amorphous InGaZnO4 of low density (5.24 g/cm³), O atom (bonded to 2 In and 1 Zn at 1.96 to 2.12 Å), defect-free, quenched sample 1; r2SCAN (remark: such values missed their lab check; a learned potential made the glass); ¹⁷O quadrupole coupling C_Q (eQV_zz/h) 4.85 MHz; asymmetry parameter η of the electric field gradient tensor 0.50